DFT results

Formula & Space group & Theory & Absolute local spin moment on Ce including SOC [Bohr magnetons] & net μ$_{spin}$ (SOC) [μB per formula unit] \\
\hline
Rb4Ce3BiTe8 & R-3m & r²SCAN+rVV10 & 1.03 & 2.98 \\